Task: estimate the PET-OMat-S (machine-learned potential) result for HfAuCuZn in F-43m.
Answer: shear modulus (Hill average) 22.10 GPa, Young's modulus (Hill average) 62.79 GPa, elastic constant C11 142.3 GPa, elastic constant C12 127.0 GPa, elastic constant C44 43.34 GPa and Poisson's ratio (Hill average) 0.421